Simulation summary

According to PBEsol on HSE06 geometries, a Li-on-Al substitution complexed with a Hf-on-Al substitution in wurtzite aluminum nitride (charge 0, spin 1/2, about C1 symmetry, nucleus: N with 4 Al at 1.88 to 1.90 Å, 2.89 Å from the atom with the most spin) has an isotropic hyperfine parameter A_iso of ¹⁴N of 2.26 MHz, a ¹⁴N anisotropic hyperfine constant b (A∥ = a + 2b) of 3.47 MHz, a C_Q(¹⁴N) of 0.25 MHz and a spin-up minus spin-down electron count in the atom's Voronoi cell of 0.064 electrons.